{"formula": "trigonal Ge2As2Te5(0001) on top of CaFe2O4-type SrY2O4(001)", "xc": "r²SCAN+rVV10 with HSE06 band edges", "valence band offset E_v(Ge2As2Te5) − E_v(SrY2O4) [eV]": 2.03, "conduction band offset E_c(Ge2As2Te5) − E_c(SrY2O4) [eV]": -2.82}
{"formula": "amorphous B0.9Y0.1O1.5 on GaN", "xc": "r2SCAN meta-GGA", "remark": "a learned potential made the glass", "insulator density [g/cm^3]": 2.033, "ε_inf (insulator)": 2.194}
{"formula": "Ni2Ge on N-terminated diamond(001)", "xc": "r2SCAN meta-GGA", "interface energy E_int [J/m²]": 3.39}
{"formula": "cubic CdSe(110) on top of tetragonal CuGaTe2(110)", "xc": "r²SCAN+rVV10 with HSE06 band edges", "valence band offset E_v(CdSe) − E_v(CuGaTe2) [eV]": -1.06, "conduction band offset E_c(CdSe) − E_c(CuGaTe2) [eV]": -0.87}
{"formula": "Ga substituting for Si at the C54-TiSi2(111)/Si(001) interface", "case": "0.56×10¹⁴ per cm²", "xc": "r2SCAN meta-GGA", "remark": "the reference site may not be converged; an idealized interface; this method failed its lab check", "ΔE_seg (bulk Si → interface) [eV]": -0.90, "E_seg (bulk C54-TiSi2 → interface) [eV]": -0.74}
{"formula": "Ru2Si on Si(111), with C segregated at the interface", "xc": "r²SCAN with HSE06 band edges", "remark": "this method failed its lab check", "n-type Schottky barrier height [eV]": 0.72, "p-type Schottky barrier height [eV]": 0.40}
{"formula": "a-ZrO2 with a Zr3Ti overlayer", "xc": "r²SCAN with HSE06 band edges", "remark": "a learned potential made the glass; doubtful", "p-type Schottky barrier height [eV]": 4.186}
{"formula": "orthorhombic Nb3B4(001)/cubic InP(110)", "xc": "r²SCAN+rVV10", "remark": "this method failed a lab check: work of separation", "W_sep [J/m²]": 2.72}
{"formula": "IrSn on Ga2AsP(001)", "xc": "r²SCAN with HSE06 band edges", "remark": "this method failed its lab check", "n-type Schottky barrier height [eV]": 1.21, "p-type Schottky barrier height [eV]": 0.60}
{"formula": "orthorhombic BaTiO3(100)/cubic SnF3(100)", "xc": "r²SCAN+rVV10", "shortest distance across the interface [angstrom]": 2.01}
{"formula": "cubic CdS(110) on top of cubic AlAs(110)", "xc": "HSE06 hybrid DFT", "valence band offset E_v(CdS) − E_v(AlAs) [eV]": -1.09}
{"formula": "VNi2 on diamond(111)", "xc": "r2SCAN meta-GGA", "interface energy E_int [J/m²]": 3.14}
{"formula": "cubic AlSb(110)/rhombohedral GeTe(11-20)", "xc": "r²SCAN+rVV10", "W_sep [J/m²]": 0.98, "shortest distance across the interface [angstrom]": 2.67, "interface dipole [eV]": -0.06}
{"formula": "monolayer MoTe2 on Sc(10-10)", "xc": "r²SCAN+rVV10 with HSE06 band edges", "remark": "this method failed a lab check: a barrier's change between two contacts, against spectra", "n-type Schottky barrier height [eV]": 0.744, "p-type Schottky barrier height [eV]": 0.632}
{"formula": "InAs/Al0.6875Ga0.3125As0.125Sb0.875 on GaSb(110)", "xc": "HSE06 + SOC", "conduction band offset E_c(Al0.6875Ga0.3125As0.125Sb0.875) − E_c(InAs) [eV]": 1.385, "valence band offset E_v(InAs) − E_v(Al0.6875Ga0.3125As0.125Sb0.875) [eV]": -0.282, "theoretical band gap of InAs [eV]": 0.253, "theoretical band gap of Al0.6875Ga0.3125As0.125Sb0.875 [eV]": 1.356}
{"formula": "cubic LaMg2(100)/hexagonal WC(10-10)", "xc": "r²SCAN+rVV10", "W_sep [J/m²]": 3.26, "shortest distance across the interface [angstrom]": 2.26, "work function difference (LaMg2 minus WC) [eV]": -2.62}